Simulation summary

Task: estimate the r2SCAN+rVV10 result for orthorhombic MgGeN2 [Pna21] (-1% biaxial strain in the (001) plane).
Answer: harmonic average of the effective mass of holes over crystal directions 0.636 m0

Task: estimate the revPBE+U+D4 result for ordered Mg₀.₇₅Zn₀.₂₅O [Pm3̄m] (+0.75% shear, axes [001] and [110]) (remark: doubtful).
Answer: harmonic average of the effective mass of holes over crystal directions 1.005 m0

Q: What does r2SCAN+D3(BJ) give for Cs₂CaH₂Cl₂ [P4/mmm] (keeping the Rb₂CaH₂Cl₂ lattice)?
A: The harmonic average of the effective mass of holes over crystal directions is 2.691 m0.

Q: What does PBE give for TiPtS₄ [P2/m] (remark: doubtful: the gap is so narrow that the bands may be inverted)?
A: The harmonic average of the effective mass of holes over crystal directions is 0.416 m0.

Task: estimate the PBEsol result for SnSi5Ge6 [C2] (-2% biaxial strain in the (010) plane) (remark: doubtful: the gap is so narrow that the bands may be inverted).
Answer: harmonic average of the effective mass of holes over crystal directions 0.136 m0

Task: estimate the LDA result for Ba₃HfSn₂O₉ [P4/mmm] (remark: doubtful).
Answer: harmonic average of the effective mass of holes over crystal directions 1.401 m0

Task: estimate the r²SCAN result for Ba₂H₃NO₆ [P6̄2m] (uniaxial strain ε = -1% along [0001]).
Answer: harmonic average of the effective mass of holes over crystal directions 1.360 m0, strain energy per atom 0.473 meV per atom and applied uniaxial stress (σ > 0 for tension) -0.804 GPa

Q: What does PBEsol give for Y3AlO6 [R3] (remark: doubtful)?
A: The harmonic average of the effective mass of holes over crystal directions is 2.142 m0.

Q: What does PBEsol give for MgCd₅Se₃Te₃ [P3m1] (uniaxial strain ε = -1% along [0001])?
A: The harmonic average of the effective mass of holes over crystal directions is 0.189 m0, the strain energy per atom is 0.584 meV per atom and the applied uniaxial stress (σ > 0 for tension) is -0.519 GPa.

Q: What does vdW-DF2 give for ScIn2AlO6 [R3] (remark: doubtful)?
A: The harmonic average of the effective mass of holes over crystal directions is 2.207 m0.

Task: estimate the MS2 result for WMoSe₂Te₂ [P3m1].
Answer: harmonic average of the effective mass of holes over crystal directions 1.145 m0

Q: What does PBEsol give for Al8AsPSb6 [Amm2] (+1.8% shear strain between [001] and [100]) (remark: doubtful)?
A: The harmonic average of the effective mass of holes over crystal directions is 0.335 m0.